[HSE06 hybrid DFT] LaBi11AuTa3O28 (space group P1): calculated VBM–CBM gap = 1.8 eV